DFT results

Q: What does r²SCAN+D3(BJ)-ATM give for AuInSn2 (space group P4mm, no. 99)?
A: The volume is 23.5 Å³/atom.